## hexagonal KSnSb (space group P6₃mc, #186)
hybrid DFT (HSE06) results
calculated least direct gap: 0.78 eV

## triclinic Bi₆CoO₁₂ (space group P-1, #2)
hybrid DFT (HSE06) results
calculated least direct gap: 1.08 eV

## orthorhombic HfTaN₃ (space group Pnma, #62)
hybrid DFT (HSE06) results
calculated least direct gap: 0.54 eV
density: 12.69 g/cm³
energy above competing phases: 72 meV/atom

## tetragonal Ba₆ZrO₈ (space group I4/mmm, #139)
hybrid DFT (HSE06) results
calculated least direct gap: 3.49 eV
calculated band gap with spin-orbit coupling: 3.46 eV